First-principles data

LAU-type SiO2 containing 6 sulfur bridges
functional: PBE perturbation theory for the electronic part and Born charges, with r²SCAN-D4 force constants
static dielectric constant εs: 3.82